## unsupported (011) nanosheet comprising 8 cationic layers of m-HfO$_{2}$ (P21/c), clean slab
one-shot HSE06 on r²SCAN+rVV10 orbitals and geometries results
remark: not checked against measurements
surface energy (mean of both faces): 1.6 J/m2
energy relative to the bulk monoclinic (P21/c) phase: 469.5 meV per cation

## unsupported (111) nanosheet comprising 5 cationic layers of m-ZrO$_{2}$ (P21/c), pristine surface, (2×1) cell
PBEsol on r²SCAN+rVV10 geometries results
remark: not checked against measurements
surface energy (mean of both faces): 1.3 J/m2
energy relative to the bulk monoclinic (P21/c) phase: 395.4 meV per cation
magnitude of the difference between its faces' vacuum levels: 0.00 eV